Simulation summary

hybrid DFT (HSE06) run on Sc2IrPd3Si4 [C222], In substituting for Pd (4-fold site), 1 in 9 (remark: doubtful) finished: substitutional energy = 2.8 eV